Crystal, Symmetry, experimental value, Method, Remark, Result
orthorhombic ordered Na0.5Rb0.5O, Imm2, -, MACE-MPA-0 (machine-learned potential), -, Voigt–Reuss–Hill shear modulus 6.00 GPa; Young's modulus (Voigt–Reuss–Hill average) 16.62 GPa; νH 0.386; vL (polycrystal) 3.364 km/s; vt (polycrystal) 1.452 km/s; θD from elastic constants 178.5 K
Ti3Cu, Pm-3n, -, MACE-MPA-0 (machine-learned potential), -, Voigt–Reuss–Hill shear modulus 54.17 GPa; Young's modulus (Voigt–Reuss–Hill average) 140.3 GPa; elastic stiffness c11 177.9 GPa; elastic stiffness c12 82.09 GPa; elastic stiffness c44 58.80 GPa; νH 0.295
Ga2AlP2As, Imm2, -, GFN1-xTB (tight binding), -, Voigt–Reuss–Hill shear modulus 35.37 GPa; Young's modulus (Voigt–Reuss–Hill average) 89.52 GPa; νH 0.265; Vickers hardness HV from an empirical formula 5.342 GPa; vL (polycrystal) 5.428 km/s; vt (polycrystal) 3.068 km/s
rhombohedral potassium hexafluororuthenate(V), R-3, -, PBEsol, -, Voigt–Reuss–Hill shear modulus 2.50 GPa; Young's modulus (Voigt–Reuss–Hill average) 4.83 GPa; elastic stiffness c11 4.45 GPa; elastic stiffness c12 -2.21 GPa; elastic stiffness c13 1.55 GPa; elastic stiffness c33 6.66 GPa
orthorhombic PtPd2Zn, Pmmm, -, PET-MAD-S 1.6 (machine-learned potential), -, Voigt–Reuss–Hill shear modulus 51.16 GPa; Young's modulus (Voigt–Reuss–Hill average) 139.8 GPa; largest normal-mode wavenumber at the simulation cell's Brillouin-zone center 253.9 1/cm; νH 0.366; vL (polycrystal) 4.227 km/s; vt (polycrystal) 1.944 km/s
Co2Cu5Ni, P2/m, -, MACE-MPA-0 (machine-learned potential), -, Voigt–Reuss–Hill shear modulus 64.14 GPa; Young's modulus (Voigt–Reuss–Hill average) 168.2 GPa; largest normal-mode wavenumber at the simulation cell's Brillouin-zone center 254.2 1/cm; mixing enthalpy with respect to R-3m CoNi3 and R-3m CoCu3 10.33 meV per atom; νH 0.311; vL (polycrystal) 5.126 km/s
orthorhombic ScNb2B4, Immm, -, PET-OMAD-S (machine-learned potential), -, Voigt–Reuss–Hill shear modulus 181.4 GPa; Young's modulus (Voigt–Reuss–Hill average) 425.7 GPa; νH 0.173; vL (polycrystal) 8.627 km/s; vt (polycrystal) 5.424 km/s; θD from elastic constants 810.8 K
tetragonal silver tetrachloroaluminate, I-4, -, SG4, -, Voigt–Reuss–Hill shear modulus 2.21 GPa; Young's modulus (Voigt–Reuss–Hill average) 5.35 GPa; elastic stiffness c11 5.59 GPa; elastic stiffness c12 0.05 GPa; elastic stiffness c13 3.04 GPa
InGa3N3Sb, P3m1, -, PET-MAD-S 1.6 (machine-learned potential), doubtful: the cell is unstable against strain in DFT, Voigt–Reuss–Hill shear modulus 27.39 GPa; Young's modulus (Voigt–Reuss–Hill average) 72.78 GPa; elastic stiffness c11 174.7 GPa; elastic stiffness c12 73.15 GPa; elastic stiffness c13 16.24 GPa; elastic stiffness c33 111.6 GPa
tetragonal CaAuCuGe2, I-4m2, -, PET-OMat-S (machine-learned potential), -, Voigt–Reuss–Hill shear modulus 22.65 GPa; Young's modulus (Voigt–Reuss–Hill average) 61.53 GPa; elastic stiffness c11 112.5 GPa; elastic stiffness c12 31.74 GPa; elastic stiffness c13 64.55 GPa; elastic stiffness c33 116.8 GPa
rhombohedral Pb4CdS5, R-3m, -, PET-MAD-S 1.6 (machine-learned potential), -, Voigt–Reuss–Hill shear modulus 22.83 GPa; Young's modulus (Voigt–Reuss–Hill average) 60.75 GPa; elastic stiffness c11 83.37 GPa; elastic stiffness c12 47.34 GPa; elastic stiffness c13 47.37 GPa; elastic stiffness c33 87.56 GPa
Sn2CAs4, Aea2, -, PET-OMat-S (machine-learned potential), -, Voigt–Reuss–Hill shear modulus 4.82 GPa; Young's modulus (Voigt–Reuss–Hill average) 13.40 GPa; νH 0.390; vL (polycrystal) 2.422 km/s; vt (polycrystal) 1.029 km/s; θD from elastic constants 113.2 K
orthorhombic BaSrCaF6, Imm2, -, SevenNet-0 (machine-learned potential), -, Voigt–Reuss–Hill shear modulus 24.50 GPa; Young's modulus (Voigt–Reuss–Hill average) 64.83 GPa; largest normal-mode wavenumber at the simulation cell's Brillouin-zone center 331.1 1/cm; mixing enthalpy with respect to Immm Ba2CaF6 and Immm Sr2CaF6 9.364 meV per atom; νH 0.323; vL (polycrystal) 4.780 km/s
trigonal cobalt metaphosphate, P-31m, -, PBEsol, not the ground state, Voigt–Reuss–Hill shear modulus 110.2 GPa; Young's modulus (Voigt–Reuss–Hill average) 279.6 GPa; elastic stiffness c11 495.6 GPa; elastic stiffness c12 185.5 GPa; elastic stiffness c13 80.78 GPa; elastic stiffness c33 261.4 GPa
tetragonal BaMgAl3, I-4m2, -, PET-OMAD-S (machine-learned potential), -, Voigt–Reuss–Hill shear modulus 31.71 GPa; Young's modulus (Voigt–Reuss–Hill average) 77.12 GPa; elastic stiffness c11 76.98 GPa; elastic stiffness c12 24.26 GPa; elastic stiffness c13 30.94 GPa; elastic stiffness c33 82.30 GPa
Ba2AuAs, R-3m, -, PBEsol, -, Voigt–Reuss–Hill shear modulus 13.59 GPa; Young's modulus (Voigt–Reuss–Hill average) 35.09 GPa; energy per atom referenced to the Fm-3m structure 93.18 meV per atom; νH 0.291; vL (polycrystal) 2.697 km/s
AlRh6Si4, P-6m2, -, PET-MAD-S 1.6 (machine-learned potential), -, Voigt–Reuss–Hill shear modulus 65.16 GPa; Young's modulus (Voigt–Reuss–Hill average) 176.6 GPa; elastic stiffness c11 298.1 GPa; elastic stiffness c12 146.2 GPa; elastic stiffness c13 182.4 GPa; elastic stiffness c33 221.9 GPa
trigonal HgCd5Se2Te4, P3m1, -, PBEsol, -, Voigt–Reuss–Hill shear modulus 13.57 GPa; Young's modulus (Voigt–Reuss–Hill average) 36.90 GPa; elastic stiffness c11 62.66 GPa; elastic stiffness c12 37.00 GPa; elastic stiffness c13 30.65 GPa; elastic stiffness c33 72.10 GPa
triclinic CuHg2InTeS3, P1, -, MACE-MPA-0 (machine-learned potential), -, Voigt–Reuss–Hill shear modulus 15.61 GPa; Young's modulus (Voigt–Reuss–Hill average) 42.06 GPa; νH 0.347; vL (polycrystal) 3.268 km/s; vt (polycrystal) 1.580 km/s; θD from elastic constants 176.9 K
hexagonal Na2Zn2GeSn, P-6m2, -, HSE06, -, Voigt–Reuss–Hill shear modulus 27.70 GPa; Young's modulus (Voigt–Reuss–Hill average) 66.74 GPa; elastic stiffness c11 110.6 GPa; elastic stiffness c12 23.07 GPa; elastic stiffness c13 16.47 GPa; elastic stiffness c33 42.34 GPa
trigonal In2Al4N3P3, P3m1, -, PBEsol, -, Voigt–Reuss–Hill shear modulus 45.77 GPa; Young's modulus (Voigt–Reuss–Hill average) 120.2 GPa; elastic stiffness c11 167.5 GPa; elastic stiffness c12 78.53 GPa; elastic stiffness c13 66.60 GPa; elastic stiffness c33 211.4 GPa
rocksalt tin selenide, Fm-3m, "SnSe (Pnma): Young's modulus = 26.4 GPa (ultrasonic pulse echo); SnSe (α, Pnma): shear modulus = 16 GPa", PBEsol, -, Voigt–Reuss–Hill shear modulus 31.77 GPa; Young's modulus (Voigt–Reuss–Hill average) 79.96 GPa; elastic stiffness c11 145.0 GPa; elastic stiffness c12 10.27 GPa; elastic stiffness c44 18.19 GPa; largest normal-mode wavenumber at the simulation cell's Brillouin-zone center 84.24 1/cm
rhombohedral GaSnO2, R-3m, -, SevenNet-0 (machine-learned potential), -, Voigt–Reuss–Hill shear modulus 41.12 GPa; Young's modulus (Voigt–Reuss–Hill average) 109.7 GPa; elastic stiffness c11 174.4 GPa; elastic stiffness c12 84.19 GPa; elastic stiffness c13 48.86 GPa; elastic stiffness c33 284.5 GPa
NbTa3Ru2, Amm2, -, SevenNet-l3i5 (machine-learned potential), -, Voigt–Reuss–Hill shear modulus 31.00 GPa; Young's modulus (Voigt–Reuss–Hill average) 88.75 GPa; largest normal-mode wavenumber at the simulation cell's Brillouin-zone center 178.2 1/cm; νH 0.431; vL (polycrystal) 4.325 km/s; vt (polycrystal) 1.504 km/s
orthorhombic Hf2PdPt3Au2, C222, -, PET-OMAD-S (machine-learned potential), -, Voigt–Reuss–Hill shear modulus 84.40 GPa; Young's modulus (Voigt–Reuss–Hill average) 222.8 GPa; largest normal-mode wavenumber at the simulation cell's Brillouin-zone center 174.3 1/cm; mixing enthalpy with respect to I4/mmm HfPd2Au and I4/mmm HfPt2Au -5.485 meV per atom; νH 0.320; vL (polycrystal) 4.165 km/s
Sr2Au3Ga, Pmm2, -, PET-OMat-S (machine-learned potential), -, Voigt–Reuss–Hill shear modulus 20.00 GPa; Young's modulus (Voigt–Reuss–Hill average) 52.64 GPa; νH 0.316; vL (polycrystal) 2.885 km/s; vt (polycrystal) 1.496 km/s; θD from elastic constants 168.5 K
cubic Ti2NbZn, Fm-3m, -, PET-OMat-S (machine-learned potential), -, Voigt–Reuss–Hill shear modulus 34.21 GPa; Young's modulus (Voigt–Reuss–Hill average) 93.80 GPa; elastic stiffness c11 142.5 GPa; elastic stiffness c12 110.2 GPa; elastic stiffness c44 56.16 GPa; νH 0.371
monoclinic SnGe2Br6, C2/m, -, rVV10, -, Voigt–Reuss–Hill shear modulus 8.32 GPa; Young's modulus (Voigt–Reuss–Hill average) 21.89 GPa; νH 0.316
monoclinic BaHfAs2O8, C2/m, -, PBEsol, -, Voigt–Reuss–Hill shear modulus 32.86 GPa; Young's modulus (Voigt–Reuss–Hill average) 81.57 GPa; νH 0.241; vL (polycrystal) 4.300 km/s; vt (polycrystal) 2.512 km/s
rhombohedral Li2BaMg2Ga2, R-3m, -, PET-OMAD-S (machine-learned potential), -, Voigt–Reuss–Hill shear modulus 16.16 GPa; Young's modulus (Voigt–Reuss–Hill average) 40.87 GPa; elastic stiffness c11 54.46 GPa; elastic stiffness c12 19.76 GPa; elastic stiffness c13 13.36 GPa; elastic stiffness c33 59.03 GPa
triclinic GaPOSe2S, P1, -, MACE-MPA-0 (machine-learned potential), -, Voigt–Reuss–Hill shear modulus 13.74 GPa; Young's modulus (Voigt–Reuss–Hill average) 34.15 GPa; largest normal-mode wavenumber at the simulation cell's Brillouin-zone center 906.4 1/cm; mixing enthalpy with respect to P1 GaPOS3 and P1 GaPOSe3 3.549 meV per atom; νH 0.243; vL (polycrystal) 3.407 km/s
Cs2Rb2K3NaS4, Fmm2, -, MACE-MPA-0+D3(BJ) (machine-learned potential), -, Voigt–Reuss–Hill shear modulus 8.52 GPa; Young's modulus (Voigt–Reuss–Hill average) 22.27 GPa; largest normal-mode wavenumber at the simulation cell's Brillouin-zone center 202.0 1/cm; mixing enthalpy with respect to P4mm CsRbNa2S2 and P4mm CsRbK2S2 8.216 meV per atom; νH 0.308; vL (polycrystal) 3.199 km/s